DFT results

Ba2MgSe3 (space group Immm)
functional: r²SCAN
average electron effective mass: 0.42 m_e

Sc3GaInN5 (space group Imm2)
functional: GGA-PBEsol
average electron effective mass: 0.30 m_e

SrBePH (space group P3m1)
functional: r²SCAN
average electron effective mass: 0.59 m_e

Rb4GaBr5 (space group I4)
functional: TASK
average electron effective mass: 0.82 m_e

PTaO4 (space group Cm)
functional: GGA-PBEsol
average electron effective mass: 0.65 m_e

LiNbOsPb (space group F-43m)
functional: r²SCAN
average electron effective mass: 0.42 m_e

MgIn2S4 (space group I-42m)
functional: r²SCAN+D3(BJ)
average electron effective mass: 0.23 m_e

MgZn4S3Te2 (space group Imm2)
functional: TASK
average electron effective mass: 0.24 m_e

RbZnSb (space group P63/mmc)
functional: HLE17
average electron effective mass: 0.06 m_e

CaSrSeTe (space group R3m)
functional: GGA-PBEsol
average electron effective mass: 0.35 m_e

SrCaHf2N4 (space group P4mm)
functional: vdW-DF2
remark: doubtful
average electron effective mass: 0.39 m_e

MgCdSn2P4 (space group I-4)
functional: r²SCAN+D3(BJ)-ATM
average electron effective mass: 0.13 m_e

AgCuSc2Se4 (space group I-42m)
functional: GGA-PBEsol
average electron effective mass: 1.51 m_e

Na2AlGaSe4 (space group I-42m)
functional: WC
average electron effective mass: 0.18 m_e

BaAlSiN3 (space group P21)
functional: r²SCAN+rVV10
average electron effective mass: 0.54 m_e

Ag2CdZrTe4 (space group I-42m)
functional: revTPSS
remark: doubtful
average electron effective mass: 0.48 m_e

W2SnS3Se3 (space group Cm)
functional: LDA
remark: doubtful
average electron effective mass: 0.46 m_e

Ag2CdSiTe4 (space group I-42m)
functional: r²SCAN
average electron effective mass: 0.09 m_e

Ba2AlTaO6 (barium aluminum tantalate) (space group P4/mmm)
functional: GGA-PBEsol
remark: doubtful
average electron effective mass: 0.41 m_e

AgCuAl2Te4 (space group I-42m)
functional: GGA-PBEsol
average electron effective mass: 0.09 m_e

CaMgCd2O4 (space group Cmmm)
functional: v2-sregTM
average electron effective mass: 0.20 m_e

K4Li4Te3Se (space group Pm)
functional: GGA-PBEsol
average electron effective mass: 0.25 m_e

Au2ZnCl4 (space group I-42m)
functional: GGA-PBEsol
average electron effective mass: 0.27 m_e

CsScSe2 (space group C2/c)
functional: optB88-vdW
average electron effective mass: 1.57 m_e